Task: estimate the MS-B86bl result for tetragonal CmSe2 (space group P4/nmm).
Answer: electronic density of states near the Fermi level (within about 0.2 eV) 0.172 states/eV per atom, spin polarization around the Fermi energy 5.69 % and maximum local spin moment 6.875 μ_B

Task: estimate the PBEsol result for trigonal barium scandium rhodium oxide BaScRhO6 (space group P312).
Answer: electronic density of states near the Fermi level (within about 0.2 eV) 0.644 states/eV per atom, spin polarization around the Fermi energy 60.81 % and maximum local spin moment 0.912 μ_B